Computed values

At the HSE06 + spin-orbit coupling level, valence-band holes in yttrium selenide (YSe2) (P21/c, no. 14) shows a thermoelectric power (TEP) at 300 K with doping of 1e+18 per cubic centimetre of 544 μV K⁻¹, a thermoelectric power (TEP) at 300 K with doping of 1e+19 per cubic centimetre of 346 μV K⁻¹, a thermoelectric power (TEP) at 300 K with doping of 1e+20 per cubic centimetre of 152 μV K⁻¹ and a thermoelectric power (TEP) at 300 K with doping of 1e+21 per cubic centimetre of 20 μV K⁻¹.
At the r2SCAN+rVV10 level, tantalum sulfide (TaS4) (C2/c, no. 15) (at 300 K) shows a κL along a in a single 100 nm grain of 8.1 W/(m·K), a b-axis lattice thermal conductivity of a single 100 nm grain of 0.75 W/(m·K) and a grain-interior phonon thermal conductivity parallel to c at 100 nm grain size of 0.93 W/(m·K).